According to r²SCAN+rVV10, an orthorhombic (Pca2_1) ZrO$_{2}$(001) ferroelectric capacitor with Mo(110) electrodes at zero bias (8 cation planes thick, bcc Mo strained to fit the film, abrupt single-domain model, polarization counted from cubic fluorite, with 1 O added for each outermost cation at its top interface, polarized toward the top interface) (remark: not checked against measurements) has an out-of-plane electric field E$_{z}$ inside the film (negative if antiparallel to P) of 0.1 MV/cm.
At the LDA on r²SCAN+rVV10 geometries level, an orthorhombic (Pca2_1) Hf$_{0.5}$Zr$_{0.5}$O$_{2}$(001) ferroelectric capacitor with Mo(110) electrodes at zero bias (8 cation layers thick, ordered alloy under +1% biaxial strain, bcc Mo strained to match the film, abrupt interfaces, single domain, polarization relative to cubic fluorite) (remark: not checked against measurements) shows an out-of-plane electric field E$_{z}$ inside the film (negative if antiparallel to P) of -1.0 MV/cm.
At the LDA on r²SCAN+rVV10 geometries level, the short-circuited TiN(111)/wz-Al$_{0.67}$Sc$_{0.33}$N(0001)/TiN(111) heterostructure with each electrode terminated by its Ti plane (8 cation planes thick, ordered alloy with zigzag chains of the rarer cation, rock-salt TiN strained to fit the film, single domain, with 1/3 F added for each outermost cation at its top interface, polarized toward the top interface) (remark: not checked against measurements; the electrode is strained by up to 5.6%) shows an out-of-plane electric field E$_{z}$ inside the film (negative if antiparallel to P) of 3.2 MV/cm.
At the LDA on r²SCAN+rVV10 geometries level, a slab of Pca2_1 Hf$_{0.5}$Zr$_{0.5}$O$_{2}$(001) in contact on both sides with the (001) surface of short-circuited iridium electrodes (8 cation layers, ordered cation arrangement, fcc iridium pseudomorphic to the film, single ferroelectric domain, abrupt junctions, P relative to centrosymmetric cubic fluorite) (remark: not checked against measurements; the electrode is strained by up to 7.4%; an electrode reconstructed) shows an out-of-plane electric field E$_{z}$ inside the film (negative if antiparallel to P) of 4.4 MV/cm.
At the LDA on r²SCAN+rVV10 geometries level, a short-circuited metal-insulator-metal stack (metal: Pt(111), insulator: wurtzite Al$_{0.67}$Sc$_{0.33}$N(0001)) (film 8 cation layers thick, zigzag-chain ordering of the rarer cation, fcc Pt coherently strained to the film, abrupt monodomain model, top electrode's interface-facing metal layer fully substituted by Ta, P pointing toward the bottom interface) (remark: not checked against measurements; an electrode reconstructed) shows an out-of-plane electric field E$_{z}$ inside the film (negative if antiparallel to P) of 7.6 MV/cm.
According to TASK on r²SCAN+rVV10 geometries, a shorted capacitor of polar (Pca21) Hf0.5Zr0.5O2 (001) on Ti-ended TiN(111) and under W(110) (8 cation planes thick, ordered alloy, rock-salt TiN and bcc W strained to fit the film, abrupt single-domain model, polarization counted from cubic fluorite, polarized toward the top interface) (remark: not checked against measurements) has an out-of-plane electric field E$_{z}$ inside the film (negative if antiparallel to P) of 6.2 MV/cm.
According to TASK on r²SCAN+rVV10 geometries, an orthorhombic (Pca2_1) Hf$_{0.5}$Zr$_{0.5}$O$_{2}$(001) ferroelectric capacitor with Ag(111) electrodes at zero bias (8 cation layers, ordered cation arrangement, fcc silver pseudomorphic to the film, single ferroelectric domain, abrupt junctions, P relative to centrosymmetric cubic fluorite) (remark: not checked against measurements) has an out-of-plane electric field E$_{z}$ inside the film (negative if antiparallel to P) of 3.6 MV/cm.
At the RPBE on r²SCAN+rVV10 geometries level, a shorted capacitor of wurtzite Al0.67Sc0.33N (0001) on Mo(110) and under Ru(0001) (8 cation planes thick, ordered alloy with zigzag chains of the rarer cation, bcc Mo and hcp Ru strained to fit the film, abrupt single-domain model, polarized toward the top interface) (remark: not checked against measurements) shows an out-of-plane electric field E$_{z}$ inside the film (negative if antiparallel to P) of 2.9 MV/cm.
According to RPBE on r²SCAN+rVV10 geometries, a shorted capacitor of polar (Pca21) Hf0.5Zr0.5O2 (111) between Ru(0001) electrodes (6 cation planes thick, ordered alloy, hcp Ru strained to fit the film, abrupt single-domain model, polarization counted from cubic fluorite, with Ge in place of all the outermost cations at its top interface, polarized away from the top interface) (remark: not checked against measurements) has an out-of-plane electric field E$_{z}$ inside the film (negative if antiparallel to P) of -2.7 MV/cm.
At the LDA on r²SCAN+rVV10 geometries level, a CoAl(110)/Pca2_1-ZrO$_{2}$(001)/CoAl(110) heterostructure under short-circuit boundary conditions (single-domain film of 8 cation layers, sharp interfaces, CoAl (CsCl structure) strained to the film lattice, P relative to cubic fluorite) (remark: not checked against measurements; the electrode is strained by up to 6.5%; sensitive to spin) shows an out-of-plane electric field E$_{z}$ inside the film (negative if antiparallel to P) of 6.0 MV/cm.
According to LDA on r²SCAN+rVV10 geometries, a short-circuited metal-insulator-metal stack (metal: Cr(001), insulator: wurtzite AlN(0001)) (single-domain film of 8 cation layers, sharp interfaces, bcc Cr electrodes strained to the film lattice) (remark: not checked against measurements; sensitive to spin) has an out-of-plane electric field E$_{z}$ inside the film (negative if antiparallel to P) of 0.0 MV/cm.
At the LDA on r²SCAN+rVV10 geometries level, tetragonal (P4mm) PbTiO$_{3}$(001) sandwiched between short-circuited Au(001) electrodes (t = 17 cation planes, PbO termination, face-centred cubic Au electrodes at the film's in-plane lattice constant, abrupt monodomain slab) (remark: not checked against measurements; the electrode is strained by up to 5.7%; a band edge may be pinned at the Fermi level) shows an out-of-plane electric field E$_{z}$ inside the film (negative if antiparallel to P) of -3.1 MV/cm.
At the RPBE on r²SCAN+rVV10 geometries level, the MoN(0001)/w-Al$_{0.86}$B$_{0.14}$N(0001)/MoN(0001) junction in short circuit with N termination of both electrodes (single-domain ordered alloy film of 8 cation planes, less abundant cation in zigzag chains, atomically sharp contacts to NiAs-type MoN strained to the film) (remark: not checked against measurements; the electrode is strained by up to 6.4%; an electrode reconstructed; sensitive to spin) shows an out-of-plane electric field E$_{z}$ inside the film (negative if antiparallel to P) of -8.1 MV/cm.
According to RPBE on r²SCAN+rVV10 geometries, a RuAl(110)/Pca2_1-Hf$_{0.5}$Zr$_{0.5}$O$_{2}$(001)/RuAl(110) heterostructure under short-circuit boundary conditions (8 cation planes thick, ordered alloy, CsCl-type RuAl strained to fit the film, abrupt single-domain model, polarization counted from cubic fluorite, with 1/2 O added and 1/2 H added for each outermost cation at its top interface, polarized toward the top interface) (remark: not checked against measurements) has an out-of-plane electric field E$_{z}$ inside the film (negative if antiparallel to P) of 1.4 MV/cm.
According to TASK on r²SCAN+rVV10 geometries, an orthorhombic (Pca2_1) HfO$_{2}$(111) ferroelectric capacitor with Ru(0001) electrodes at zero bias (6 cation planes thick, hcp Ru strained to fit the film, abrupt single-domain model, polarization counted from cubic fluorite, with 1/2 O added for each outermost cation at its top interface, polarized toward the top interface) (remark: not checked against measurements) has an out-of-plane electric field E$_{z}$ inside the film (negative if antiparallel to P) of 4.3 MV/cm.
According to TASK on r²SCAN+rVV10 geometries, a shorted capacitor of wurtzite AlN (0001) between Pt(111) electrodes (8 cation planes thick, fcc Pt strained to fit the film, abrupt single-domain model, with 2/3 N added for each outermost cation at its top interface, polarized toward the top interface) (remark: not checked against measurements; an electrode reconstructed) has an out-of-plane electric field E$_{z}$ inside the film (negative if antiparallel to P) of -1.5 MV/cm.